Computed values

With PBE, we obtain for orthorhombic Co3 Pd1 Si8 (Cmmm, #65) (on the lattice of Co3NiSi8) a density of states N(E) averaged over approximately EF ± 0.4 eV of 0.253 states/eV per atom. With rev-vdW-DF2, we obtain for orthorhombic Fe1 Se1 (Cmme, #67) (+3% uniaxial strain along [010], other dimensions held) a density of states N(E) averaged over approximately EF ± 0.4 eV of 0.644 states/eV per atom, a highest spin magnetic moment among all atomic sites of 1.468 μ_B, a strain energy of 6.403 meV per atom and a uniaxial stress (tension positive) of 3.652 GPa. With r²SCAN, we obtain for In3NAsSb (P3m1) (+0.8% biaxial strain in the (0001) plane) a density of states N(E) averaged over approximately EF ± 0.4 eV of 0.122 states/eV per atom, a strain energy of 0.969 meV per atom and an average in-plane stress (σxx + σyy)/2 (tensile > 0) of 0.765 GPa. Calculations on tetragonal O5 Ru1 W1 (P4/nmm, #129) with LDA yield a density of states N(E) averaged over approximately EF ± 0.4 eV of 0.360 states/eV per atom and a highest spin magnetic moment among all atomic sites of 0.000 μ_B. Calculations on orthorhombic Fe1 Mn1 Ni1 (Fmm2, #42) with PBE yield a density of states N(E) averaged over approximately EF ± 0.4 eV of 1.320 states/eV per atom and a highest spin magnetic moment among all atomic sites of 2.027 μ_B. Calculations on tetragonal Al1 Mo6 Pt1 (P4̄m2, #115) (-3% uniaxial strain along [100]) with PBE yield a density of states N(E) averaged over approximately EF ± 0.4 eV of 0.723 states/eV per atom. With LDA, we obtain for Fe2AsBr (P-6m2) (no spin) a density of states N(E) averaged over approximately EF ± 0.4 eV of 1.556 states/eV per atom. With rev-vdW-DF2, we obtain for trigonal Al4 In2 N5 Sb1 (P3m1, #156) (at 1 GPa) a density of states N(E) averaged over approximately EF ± 0.4 eV of 0.114 states/eV per atom. With PBEsol, we obtain for trigonal C6 Hf1 Nb1 Ta4 (P3m1, #156) (+2.4% uniaxial strain along [11-20]) a density of states N(E) averaged over approximately EF ± 0.4 eV of 0.306 states/eV per atom, a strain energy of 9.532 meV per atom and a uniaxial stress (tension positive) of 11.36 GPa. With LDA, we obtain for Fe3O4 (Fd-3m) (remark: not the ground state) a density of states N(E) averaged over approximately EF ± 0.4 eV of 0.929 states/eV per atom, an electron spin polarization in an energy window around EF of -84.50 % and a highest spin magnetic moment among all atomic sites of 3.125 μ_B. In experiments on Fe3O4 (Fd-3m), the ordered moment is 4 μB (powder, for Fe, 298 K, A (tetrahedral) site, room temperature uncertain). With rev-vdW-DF2, we obtain for orthorhombic Al3 Rh1 Ru2 (Pmmm, #47) (remark: doubtful) a density of states N(E) averaged over approximately EF ± 0.4 eV of 0.541 states/eV per atom. With r²SCAN, we obtain for trigonal S1 Se7 Sn4 (P3m1, #156) (on the lattice of Mo4SSe7) (remark: doubtful) a density of states N(E) averaged over approximately EF ± 0.4 eV of 0.606 states/eV per atom. Calculations on rhombohedral Ag1 Ir8 La3 (R3m, #160) (+0.75% biaxial strain in the (0001) plane) with PBEsol yield a density of states N(E) averaged over approximately EF ± 0.4 eV of 0.766 states/eV per atom, a strain energy of 2.156 meV per atom and an average in-plane stress (σxx + σyy)/2 (tensile > 0) of 2.600 GPa. Calculations on trigonal Hf3 Se8 Sn1 (P3̄m1, #164) (+0.8% biaxial strain in the (0001) plane) with PBE+D3(BJ) yield a density of states N(E) averaged over approximately EF ± 0.4 eV of 0.185 states/eV per atom, a strain energy of 1.193 meV per atom and an average in-plane stress (σxx + σyy)/2 (tensile > 0) of 0.922 GPa. With SCAN, we obtain for hexagonal C1 Mo4 P2 (P6̄2m, #189) (on the lattice of V4CP2) a density of states N(E) averaged over approximately EF ± 0.4 eV of 0.546 states/eV per atom. With TPSS, we obtain for trigonal Ga3 N2 P1 (P3m1, #156) a density of states N(E) averaged over approximately EF ± 0.4 eV of 0.062 states/eV per atom. Calculations on tetragonal Ca5 Ge3 H1 (I4/mcm, #140) with r2SCAN+D3(BJ) (remark: doubtful) yield a density of states N(E) averaged over approximately EF ± 0.4 eV of 0.418 states/eV per atom. Calculations on trigonal As1 Au1 Cl1 Sb1 (P3m1, #156) (at 2 GPa) with PBE yield a density of states N(E) averaged over approximately EF ± 0.4 eV of 0.452 states/eV per atom. With PBE, we obtain for IrCoNi2Si8 (R3m) (at 6 GPa) a density of states N(E) averaged over approximately EF ± 0.4 eV of 0.220 states/eV per atom. Calculations on Pd4Au3Ag2In3 (P-3m1) (at 9 GPa) with vdW-DF-cx yield a density of states N(E) averaged over approximately EF ± 0.4 eV of 0.318 states/eV per atom. With PBEsol, we obtain for In2Al4As4BiP (P3m1) (at 4.5 GPa) a density of states N(E) averaged over approximately EF ± 0.4 eV of 0.148 states/eV per atom. Calculations on hexagonal Al1 C3 Nb4 (P6₃/mmc, #194) with PBE yield a density of states N(E) averaged over approximately EF ± 0.4 eV of 0.284 states/eV per atom. With PBEsol, we obtain for orthorhombic Pt2 Si3 V1 (Pmc2₁, #26) a density of states N(E) averaged over approximately EF ± 0.4 eV of 0.332 states/eV per atom. Calculations on W4GeSi7 (Pm) with r²SCAN yield a density of states N(E) averaged over approximately EF ± 0.4 eV of 0.114 states/eV per atom.